Relaxed structures from a DFT study of acetic acid adsorbed on bare TiC(100)

They can include metastable forms and reference structures, such as a clean host or a free molecule. Learned potentials proposed many of the starting structures, and made any amorphous part.

A slab (C54H4O2Ti52), relaxed in r2SCAN+rVV10 with the first 52 atoms held:
112
Lattice="11.0156 0 0 0 11.0156 0 0 0 28" pbc="T T F"
C 0 0 5
Ti 2.118 0.424 5
C 4.237 0.847 5
Ti 6.355 1.271 5
C 8.473 1.695 5
Ti 10.592 2.118 5
C 1.695 2.542 5
Ti 3.813 2.966 5
C 5.931 3.389 5
Ti 8.05 3.813 5
C 10.168 4.237 5
Ti 1.271 4.66 5
C 3.389 5.084 5
Ti 5.508 5.508 5
C 7.626 5.931 5
Ti 9.745 6.355 5
C 0.847 6.779 5
Ti 2.966 7.203 5
C 5.084 7.626 5
Ti 7.203 8.05 5
C 9.321 8.473 5
Ti 0.424 8.897 5
C 2.542 9.321 5
Ti 4.66 9.745 5
C 6.779 10.168 5
Ti 8.897 10.592 5
Ti 0 0 7.16
C 2.118 0.424 7.16
Ti 4.237 0.847 7.16
C 6.355 1.271 7.16
Ti 8.473 1.695 7.16
C 10.592 2.118 7.16
Ti 1.695 2.542 7.16
C 3.813 2.966 7.16
Ti 5.931 3.389 7.16
C 8.05 3.813 7.16
Ti 10.168 4.237 7.16
C 1.271 4.66 7.16
Ti 3.389 5.084 7.16
C 5.508 5.508 7.16
Ti 7.626 5.931 7.16
C 9.745 6.355 7.16
Ti 0.847 6.779 7.16
C 2.966 7.203 7.16
Ti 5.084 7.626 7.16
C 7.203 8.05 7.16
Ti 9.321 8.473 7.16
C 0.424 8.897 7.16
Ti 2.542 9.321 7.16
C 4.66 9.745 7.16
Ti 6.779 10.168 7.16
C 8.897 10.592 7.16
C 0 -0.001 9.319
Ti 2.117 0.423 9.293
C 4.237 0.847 9.32
Ti 6.354 1.27 9.292
C 8.475 1.697 9.325
Ti 10.59 2.131 9.306
C 1.693 2.543 9.322
Ti 3.812 2.966 9.291
C 5.931 3.389 9.321
Ti 8.063 3.816 9.308
C 10.167 4.236 9.326
Ti 1.261 4.659 9.304
C 3.391 5.085 9.317
Ti 5.506 5.507 9.293
C 7.628 5.929 9.325
Ti 9.748 6.343 9.306
C 0.846 6.778 9.322
Ti 2.966 7.202 9.292
C 5.083 7.626 9.319
Ti 7.203 8.052 9.291
C 9.321 8.475 9.319
Ti 0.423 8.898 9.293
C 2.542 9.321 9.32
Ti 4.66 9.744 9.294
C 6.779 10.167 9.32
Ti 8.899 10.589 9.292
Ti 0 0.002 11.395
Ti 4.236 0.846 11.396
Ti 8.47 1.68 11.39
Ti 1.701 2.539 11.396
Ti 5.923 3.388 11.389
Ti 3.386 5.084 11.393
Ti 7.618 5.944 11.391
Ti 0.853 6.785 11.396
Ti 5.082 7.627 11.396
Ti 9.322 8.472 11.395
Ti 2.542 9.322 11.397
Ti 6.778 10.167 11.396
C 2.12 0.423 11.503
C 6.353 1.268 11.501
C 10.596 2.102 11.505
C 3.813 2.964 11.501
C 8.035 3.81 11.529
Ti 10.182 4.24 11.522
C 1.292 4.665 11.49
C 5.507 5.511 11.5
C 9.742 6.371 11.504
C 2.966 7.205 11.503
C 7.201 8.051 11.502
C 0.426 8.898 11.503
C 4.66 9.745 11.502
C 8.896 10.591 11.502
H 8.065 3.792 13.312
O 10.29 4.254 13.696
O 8.195 3.798 14.334
C 9.455 4.053 14.579
C 9.818 4.064 16.026
H 10.819 4.463 16.156
H 9.782 3.039 16.401
H 9.089 4.643 16.592

A slab (C54H4O2Ti52), relaxed in r2SCAN+rVV10 with the first 52 atoms held:
112
Lattice="11.0156 0 0 0 11.0156 0 0 0 28" pbc="T T F"
C 0 0 5
Ti 2.118 0.424 5
C 4.237 0.847 5
Ti 6.355 1.271 5
C 8.473 1.695 5
Ti 10.592 2.118 5
C 1.695 2.542 5
Ti 3.813 2.966 5
C 5.931 3.389 5
Ti 8.05 3.813 5
C 10.168 4.237 5
Ti 1.271 4.66 5
C 3.389 5.084 5
Ti 5.508 5.508 5
C 7.626 5.931 5
Ti 9.745 6.355 5
C 0.847 6.779 5
Ti 2.966 7.203 5
C 5.084 7.626 5
Ti 7.203 8.05 5
C 9.321 8.473 5
Ti 0.424 8.897 5
C 2.542 9.321 5
Ti 4.66 9.745 5
C 6.779 10.168 5
Ti 8.897 10.592 5
Ti 0 0 7.16
C 2.118 0.424 7.16
Ti 4.237 0.847 7.16
C 6.355 1.271 7.16
Ti 8.473 1.695 7.16
C 10.592 2.118 7.16
Ti 1.695 2.542 7.16
C 3.813 2.966 7.16
Ti 5.931 3.389 7.16
C 8.05 3.813 7.16
Ti 10.168 4.237 7.16
C 1.271 4.66 7.16
Ti 3.389 5.084 7.16
C 5.508 5.508 7.16
Ti 7.626 5.931 7.16
C 9.745 6.355 7.16
Ti 0.847 6.779 7.16
C 2.966 7.203 7.16
Ti 5.084 7.626 7.16
C 7.203 8.05 7.16
Ti 9.321 8.473 7.16
C 0.424 8.897 7.16
Ti 2.542 9.321 7.16
C 4.66 9.745 7.16
Ti 6.779 10.168 7.16
C 8.897 10.592 7.16
Ti 2.12 0.423 9.291
C 4.236 0.847 9.32
Ti 6.355 1.272 9.292
C 8.473 1.695 9.321
Ti 10.591 2.12 9.293
C 1.695 2.543 9.319
Ti 3.813 2.966 9.294
C 5.931 3.389 9.32
Ti 8.05 3.814 9.291
C 10.169 4.235 9.317
Ti 1.271 4.66 9.292
C 3.39 5.084 9.32
Ti 5.507 5.509 9.293
C 7.627 5.933 9.322
Ti 9.743 6.365 9.304
C 0.846 6.78 9.322
Ti 2.967 7.203 9.293
C 5.083 7.626 9.319
Ti 7.215 8.052 9.306
C 9.321 8.475 9.326
Ti 0.412 8.894 9.306
C 2.543 9.321 9.319
Ti 4.658 9.743 9.292
C 6.782 10.167 9.325
Ti 8.9 10.578 9.308
C 11.013 11.013 9.325
Ti 0.013 0.008 11.39
Ti 4.235 0.848 11.396
Ti 8.472 1.703 11.389
Ti 1.695 2.544 11.396
Ti 5.93 3.39 11.396
Ti 10.168 4.24 11.393
Ti 3.39 5.084 11.397
Ti 7.623 5.925 11.396
Ti 0.853 6.773 11.396
Ti 5.086 7.626 11.395
Ti 2.54 9.32 11.395
Ti 6.765 10.171 11.391
C 2.12 0.426 11.502
C 6.352 1.273 11.501
C 10.595 2.119 11.5
C 3.813 2.966 11.502
C 8.048 3.813 11.501
C 1.273 4.66 11.503
C 5.507 5.506 11.503
C 9.749 6.335 11.49
C 2.966 7.2 11.503
C 7.186 8.046 11.504
Ti 9.323 8.46 11.522
C 0.44 8.9 11.504
C 4.659 9.746 11.502
C 8.894 10.607 11.529
H 8.921 10.587 13.311
O 9.352 8.355 13.696
O 8.966 10.465 14.333
C 9.213 9.203 14.579
C 9.336 8.865 16.027
H 9.378 7.788 16.156
H 10.251 9.317 16.415
H 8.503 9.293 16.583

A slab (C54H4O2Ti52), relaxed in r2SCAN+rVV10 with the first 52 atoms held:
112
Lattice="11.0156 0 0 0 11.0156 0 0 0 28" pbc="T T F"
C 0 0 5
Ti 2.118 0.424 5
C 4.237 0.847 5
Ti 6.355 1.271 5
C 8.473 1.695 5
Ti 10.592 2.118 5
C 1.695 2.542 5
Ti 3.813 2.966 5
C 5.931 3.389 5
Ti 8.05 3.813 5
C 10.168 4.237 5
Ti 1.271 4.66 5
C 3.389 5.084 5
Ti 5.508 5.508 5
C 7.626 5.931 5
Ti 9.745 6.355 5
C 0.847 6.779 5
Ti 2.966 7.203 5
C 5.084 7.626 5
Ti 7.203 8.05 5
C 9.321 8.473 5
Ti 0.424 8.897 5
C 2.542 9.321 5
Ti 4.66 9.745 5
C 6.779 10.168 5
Ti 8.897 10.592 5
Ti 0 0 7.16
C 2.118 0.424 7.16
Ti 4.237 0.847 7.16
C 6.355 1.271 7.16
Ti 8.473 1.695 7.16
C 10.592 2.118 7.16
Ti 1.695 2.542 7.16
C 3.813 2.966 7.16
Ti 5.931 3.389 7.16
C 8.05 3.813 7.16
Ti 10.168 4.237 7.16
C 1.271 4.66 7.16
Ti 3.389 5.084 7.16
C 5.508 5.508 7.16
Ti 7.626 5.931 7.16
C 9.745 6.355 7.16
Ti 0.847 6.779 7.16
C 2.966 7.203 7.16
Ti 5.084 7.626 7.16
C 7.203 8.05 7.16
Ti 9.321 8.473 7.16
C 0.424 8.897 7.16
Ti 2.542 9.321 7.16
C 4.66 9.745 7.16
Ti 6.779 10.168 7.16
C 8.897 10.592 7.16
Ti 2.122 0.412 9.306
C 4.235 0.846 9.322
Ti 6.355 1.271 9.292
C 8.473 1.695 9.319
Ti 10.592 2.12 9.291
C 1.694 2.543 9.319
Ti 3.812 2.967 9.293
C 5.931 3.39 9.32
Ti 8.049 3.813 9.294
C 10.168 4.236 9.32
Ti 1.273 4.658 9.292
C 3.39 5.083 9.319
Ti 5.507 5.507 9.293
C 7.626 5.931 9.32
Ti 9.744 6.355 9.292
C 0.848 6.782 9.325
Ti 2.964 7.215 9.306
C 5.083 7.627 9.322
Ti 7.202 8.05 9.291
C 9.321 8.473 9.321
Ti 0.437 8.9 9.308
C 2.54 9.321 9.326
Ti 4.65 9.743 9.304
C 6.78 10.169 9.317
Ti 8.895 10.591 9.293
C 0.002 11.014 9.325
Ti 11.007 0.013 11.39
Ti 4.242 0.853 11.396
Ti 8.471 1.695 11.396
Ti 1.695 2.54 11.395
Ti 5.931 3.39 11.397
Ti 10.167 4.235 11.396
Ti 3.389 5.086 11.395
Ti 7.626 5.93 11.396
Ti 0.844 6.765 11.391
Ti 5.091 7.623 11.396
Ti 9.313 8.472 11.389
Ti 6.776 10.168 11.393
C 2.115 0.44 11.504
C 6.355 1.273 11.503
C 10.59 2.12 11.502
C 3.815 2.966 11.503
C 8.049 3.813 11.502
C 1.269 4.659 11.502
C 5.509 5.507 11.503
C 9.742 6.352 11.501
C 2.97 7.186 11.505
C 7.202 8.048 11.501
C 0.408 8.894 11.529
Ti 2.555 9.323 11.522
C 4.681 9.749 11.49
C 8.896 10.595 11.5
H 0.426 8.929 13.31
O 2.658 9.355 13.696
O 0.546 8.98 14.332
C 1.809 9.225 14.579
C 2.146 9.358 16.026
H 3.223 9.364 16.159
H 1.728 10.298 16.394
H 1.685 8.553 16.596

A slab (C54H4O2Ti52), relaxed in r2SCAN+rVV10 with the first 52 atoms held:
112
Lattice="11.0156 0 0 0 11.0156 0 0 0 28" pbc="T T F"
C 0 0 5
Ti 2.118 0.424 5
C 4.237 0.847 5
Ti 6.355 1.271 5
C 8.473 1.695 5
Ti 10.592 2.118 5
C 1.695 2.542 5
Ti 3.813 2.966 5
C 5.931 3.389 5
Ti 8.05 3.813 5
C 10.168 4.237 5
Ti 1.271 4.66 5
C 3.389 5.084 5
Ti 5.508 5.508 5
C 7.626 5.931 5
Ti 9.745 6.355 5
C 0.847 6.779 5
Ti 2.966 7.203 5
C 5.084 7.626 5
Ti 7.203 8.05 5
C 9.321 8.473 5
Ti 0.424 8.897 5
C 2.542 9.321 5
Ti 4.66 9.745 5
C 6.779 10.168 5
Ti 8.897 10.592 5
Ti 0 0 7.16
C 2.118 0.424 7.16
Ti 4.237 0.847 7.16
C 6.355 1.271 7.16
Ti 8.473 1.695 7.16
C 10.592 2.118 7.16
Ti 1.695 2.542 7.16
C 3.813 2.966 7.16
Ti 5.931 3.389 7.16
C 8.05 3.813 7.16
Ti 10.168 4.237 7.16
C 1.271 4.66 7.16
Ti 3.389 5.084 7.16
C 5.508 5.508 7.16
Ti 7.626 5.931 7.16
C 9.745 6.355 7.16
Ti 0.847 6.779 7.16
C 2.966 7.203 7.16
Ti 5.084 7.626 7.16
C 7.203 8.05 7.16
Ti 9.321 8.473 7.16
C 0.424 8.897 7.16
Ti 2.542 9.321 7.16
C 4.66 9.745 7.16
Ti 6.779 10.168 7.16
C 8.897 10.592 7.16
Ti 2.116 0.424 9.292
C 4.232 0.848 9.316
Ti 6.355 1.272 9.296
C 8.476 1.688 9.335
Ti 10.593 2.113 9.304
C 1.695 2.544 9.317
Ti 3.812 2.967 9.29
C 5.929 3.391 9.315
Ti 8.049 3.821 9.286
C 10.167 4.243 9.315
Ti 1.269 4.664 9.29
C 3.388 5.085 9.314
Ti 5.505 5.507 9.288
C 7.628 5.931 9.319
Ti 9.743 6.365 9.302
C 0.844 6.779 9.318
Ti 2.968 7.201 9.287
C 5.079 7.624 9.311
Ti 7.215 8.051 9.309
C 9.321 8.482 9.321
Ti 0.407 8.902 9.322
C 2.547 9.324 9.314
Ti 4.652 9.742 9.286
C 6.787 10.167 9.337
Ti 8.921 10.565 9.344
C 11.008 11.012 9.333
Ti 4.231 0.855 11.392
Ti 8.46 1.747 11.387
Ti 1.699 2.56 11.391
Ti 5.922 3.393 11.392
Ti 10.17 4.244 11.394
Ti 3.389 5.087 11.393
Ti 7.609 5.924 11.392
Ti 0.86 6.779 11.391
Ti 5.083 7.62 11.39
Ti 2.544 9.311 11.385
Ti 6.72 10.167 11.387
Ti 0.061 0.034 11.486
C 2.128 0.433 11.505
C 6.341 1.282 11.483
C 10.601 2.15 11.48
C 3.813 2.97 11.496
C 8.044 3.814 11.505
C 1.276 4.663 11.495
C 5.503 5.503 11.494
C 9.742 6.341 11.507
C 2.97 7.197 11.495
C 7.163 8.024 11.479
C 0.479 8.876 11.481
C 4.659 9.747 11.501
Ti 9.313 8.408 11.586
C 8.885 10.615 11.664
C 9.142 10.296 13.197
O 9.239 8.97 13.445
O 10.506 10.887 13.532
H 8.182 1.051 14.029
H 10.956 10.143 13.959
H 7.148 10.623 13.965
C 8.17 10.979 14.143
H 8.443 10.724 15.169

A slab (C54H4O2Ti52), relaxed in rev-vdW-DF2 with the first 52 atoms held:
112
Lattice="11.0101 0 0 0 11.0101 0 0 0 27.986" pbc="T T F"
C 0 0 4.998
Ti 2.117 0.424 4.998
C 4.235 0.847 4.998
Ti 6.352 1.27 4.998
C 8.469 1.694 4.998
Ti 10.587 2.117 4.998
C 1.694 2.541 4.998
Ti 3.811 2.965 4.998
C 5.928 3.387 4.998
Ti 8.046 3.811 4.998
C 10.163 4.235 4.998
Ti 1.27 4.658 4.998
C 3.387 5.082 4.998
Ti 5.505 5.505 4.998
C 7.622 5.928 4.998
Ti 9.74 6.352 4.998
C 0.847 6.776 4.998
Ti 2.965 7.199 4.998
C 5.082 7.622 4.998
Ti 7.199 8.046 4.998
C 9.316 8.469 4.998
Ti 0.424 8.893 4.998
C 2.541 9.316 4.998
Ti 4.658 9.74 4.998
C 6.776 10.163 4.998
Ti 8.893 10.587 4.998
Ti 0 0 7.156
C 2.117 0.424 7.156
Ti 4.235 0.847 7.156
C 6.352 1.27 7.156
Ti 8.469 1.694 7.156
C 10.587 2.117 7.156
Ti 1.694 2.541 7.156
C 3.811 2.965 7.156
Ti 5.928 3.387 7.156
C 8.046 3.811 7.156
Ti 10.163 4.235 7.156
C 1.27 4.658 7.156
Ti 3.387 5.082 7.156
C 5.505 5.505 7.156
Ti 7.622 5.928 7.156
C 9.74 6.352 7.156
Ti 0.847 6.776 7.156
C 2.965 7.199 7.156
Ti 5.082 7.622 7.156
C 7.199 8.046 7.156
Ti 9.316 8.469 7.156
C 0.424 8.893 7.156
Ti 2.541 9.316 7.156
C 4.658 9.74 7.156
Ti 6.776 10.163 7.156
C 8.893 10.587 7.156
C 0 -0.001 9.312
Ti 2.116 0.423 9.286
C 4.235 0.847 9.313
Ti 6.351 1.27 9.286
C 8.47 1.696 9.317
Ti 10.585 2.129 9.298
C 1.693 2.541 9.315
Ti 3.81 2.964 9.284
C 5.929 3.388 9.313
Ti 8.058 3.814 9.301
C 10.162 4.234 9.321
Ti 1.261 4.656 9.296
C 3.389 5.082 9.31
Ti 5.503 5.505 9.286
C 7.624 5.927 9.317
Ti 9.743 6.341 9.298
C 0.846 6.775 9.315
Ti 2.964 7.199 9.285
C 5.081 7.623 9.312
Ti 7.199 8.048 9.285
C 9.316 8.47 9.312
Ti 0.423 8.893 9.287
C 2.541 9.316 9.313
Ti 4.658 9.74 9.287
C 6.775 10.162 9.313
Ti 8.894 10.584 9.285
Ti 0 0.001 11.387
Ti 4.234 0.846 11.388
Ti 8.466 1.681 11.383
Ti 1.7 2.538 11.388
Ti 5.921 3.386 11.381
Ti 3.385 5.082 11.385
Ti 7.615 5.94 11.382
Ti 0.852 6.78 11.388
Ti 5.08 7.623 11.388
Ti 9.317 8.468 11.387
Ti 2.541 9.317 11.388
Ti 6.774 10.162 11.388
C 2.119 0.423 11.503
C 6.35 1.267 11.501
C 10.59 2.102 11.505
C 3.81 2.963 11.501
C 8.031 3.808 11.527
Ti 10.175 4.237 11.507
C 1.291 4.663 11.488
C 5.504 5.508 11.5
C 9.737 6.368 11.504
C 2.965 7.201 11.502
C 7.197 8.047 11.502
C 0.425 8.893 11.503
C 4.657 9.74 11.502
C 8.891 10.585 11.502
H 8.049 3.836 13.318
O 10.297 4.27 13.699
O 8.175 3.881 14.348
C 9.448 4.126 14.591
C 9.799 4.22 16.044
H 10.868 4.421 16.161
H 9.531 3.282 16.55
H 9.209 5.021 16.513

A slab (C54H4O2Ti52), relaxed in vdW-DF2 with the first 52 atoms held:
112
Lattice="11.2415 0 0 0 11.2415 0 0 0 28.574" pbc="T T F"
C 0 0 5.103
Ti 2.161 0.433 5.103
C 4.324 0.864 5.103
Ti 6.485 1.297 5.103
C 8.647 1.73 5.103
Ti 10.809 2.161 5.103
C 1.73 2.594 5.103
Ti 3.891 3.027 5.103
C 6.053 3.459 5.103
Ti 8.215 3.891 5.103
C 10.376 4.324 5.103
Ti 1.297 4.755 5.103
C 3.459 5.188 5.103
Ti 5.621 5.621 5.103
C 7.782 6.053 5.103
Ti 9.945 6.485 5.103
C 0.864 6.918 5.103
Ti 3.027 7.351 5.103
C 5.188 7.782 5.103
Ti 7.351 8.215 5.103
C 9.512 8.647 5.103
Ti 0.433 9.079 5.103
C 2.594 9.512 5.103
Ti 4.755 9.945 5.103
C 6.918 10.376 5.103
Ti 9.079 10.809 5.103
Ti 0 0 7.307
C 2.161 0.433 7.307
Ti 4.324 0.864 7.307
C 6.485 1.297 7.307
Ti 8.647 1.73 7.307
C 10.809 2.161 7.307
Ti 1.73 2.594 7.307
C 3.891 3.027 7.307
Ti 6.053 3.459 7.307
C 8.215 3.891 7.307
Ti 10.376 4.324 7.307
C 1.297 4.755 7.307
Ti 3.459 5.188 7.307
C 5.621 5.621 7.307
Ti 7.782 6.053 7.307
C 9.945 6.485 7.307
Ti 0.864 6.918 7.307
C 3.027 7.351 7.307
Ti 5.188 7.782 7.307
C 7.351 8.215 7.307
Ti 9.512 8.647 7.307
C 0.433 9.079 7.307
Ti 2.594 9.512 7.307
C 4.755 9.945 7.307
Ti 6.918 10.376 7.307
C 9.079 10.809 7.307
Ti 2.16 0.432 9.478
C 4.324 0.864 9.51
Ti 6.484 1.297 9.478
C 8.648 1.733 9.516
Ti 10.807 2.176 9.493
C 1.728 2.595 9.513
Ti 3.89 3.026 9.476
C 6.053 3.459 9.511
Ti 8.23 3.895 9.495
C 10.375 4.323 9.518
Ti 1.285 4.754 9.491
C 3.461 5.189 9.507
Ti 5.618 5.62 9.478
C 7.785 6.051 9.515
Ti 9.948 6.472 9.493
C 0.863 6.917 9.513
Ti 3.027 7.35 9.477
C 5.188 7.783 9.51
Ti 7.351 8.217 9.476
C 9.512 8.649 9.51
Ti 0.432 9.081 9.479
C 2.594 9.512 9.51
Ti 4.755 9.944 9.479
C 6.918 10.376 9.51
Ti 9.082 10.806 9.477
C 0 11.24 9.51
Ti 0 0.002 11.619
Ti 4.324 0.863 11.62
Ti 8.643 1.714 11.614
Ti 1.738 2.59 11.619
Ti 6.046 3.458 11.613
Ti 3.455 5.188 11.616
Ti 7.773 6.066 11.613
Ti 0.871 6.925 11.619
Ti 5.186 7.783 11.619
Ti 9.513 8.645 11.619
Ti 2.594 9.513 11.62
Ti 6.917 10.375 11.619
C 2.163 0.432 11.731
C 6.483 1.293 11.729
C 10.813 2.146 11.733
C 3.891 3.025 11.73
Ti 10.391 4.326 11.747
C 1.318 4.761 11.717
C 5.619 5.624 11.728
C 9.942 6.501 11.733
C 3.027 7.353 11.731
C 7.348 8.216 11.73
C 0.434 9.08 11.731
C 4.755 9.944 11.731
C 9.078 10.808 11.731
C 8.198 3.888 11.762
H 8.233 3.906 13.712
O 10.516 4.358 14.011
O 8.396 3.95 14.712
C 9.693 4.209 14.924
C 10.065 4.308 16.383
H 11.131 4.493 16.481
H 9.501 5.118 16.849
H 9.794 3.384 16.896
